Simulation summary

CaZrFe4Si4 [P4/mmm] by HSE12s (remark: doubtful) => maximum local spin moment 2.844 μ_B
Ca2RuCuO6 [R3] by optB88-vdW => maximum local spin moment 1.015 μ_B
CaWO4 [I41/amd], F substituting for O, 1 in 24 by DFT (PBEsol) (remark: doubtful: two programs disagree under PBEsol) => maximum local spin moment 0.275 μ_B
rhombohedral CrWN₂(112̄0) slab [R3m, no. 160], film thickness 7.1 Å by HISS (remark: not the ground state) => maximum local spin moment 3.394 μ_B
Rb2MoOBr5 [I4mm] by DFT (r2SCAN) => maximum local spin moment 0.478 μ_B
cubic Cs₂NaTiCl₆(1 1 0) slab [Fm3̄m, no. 225], film thickness 10.9 Å by DFT (r2SCAN) => maximum local spin moment 0.882 μ_B
monoclinic CaVAs₂O₈ [C2/m, no. 12] by EV93 => maximum local spin moment 0.988 μ_B
monoclinic Mg₂ZnNiO₄ [Pm, no. 6] by hybrid DFT (HSE06) => maximum local spin moment 1.723 μ_B